1. 4H-silicon carbide, C self-interstitial, 4H stacking, Q = +1, electron spin 1/2, roughly C1 defect geometry: r2SCAN on HSE06 geometries net spin on all the C atoms 0.84 electrons, net spin on all the Si atoms 0.16 electrons